Simulation summary

layered LiVO2 (R-3m)
functional: r²SCAN
calculated energy band gap: 0.5 eV